Calculated properties

Compound; Case; Theory; Remark; (+4/-2) charge transition level above the a-InGaZnO₄ VBM [eV]
C_O close to the interface of the a-SiO₂/a-InGaZnO₄ heterostructure, model no. 2; 6.6 Å into the amorphous InGaZnO4 from interface 1; HISS; "one site in one model; the glass itself may hold the carrier; includes a wider rearrangement of the stack; an unsure charge correction; the same calculation in HSE06 missed its lab check"; 3.20